[PBEsol+D3(BJ)] Au3In3S3Te2Se (Cm) (remark: doubtful: it includes the strain energy of another functional's geometry): AuInSTe–AuInSSe mixing energy (R3m endmembers as reference) = 2.618 meV atom⁻¹